Cd3NCl2I (Pm)
functional: r2SCAN meta-GGA
theoretical direct gap E_g,dir: 1.324 eV

B3P2Sb (Imm2), at 4 GPa
functional: MS-B86bl
theoretical direct gap E_g,dir: 0.808 eV

CdAlSbTe (R3m)
functional: HSE06 hybrid DFT
theoretical direct gap E_g,dir: 1.666 eV

SiAsS (P-1), -1.2% uniaxial strain along [100]
functional: HSE06+D3
theoretical direct gap E_g,dir: 2.654 eV
strain energy: 0.320 meV/atom
uniaxial normal stress (compression negative): -0.302 GPa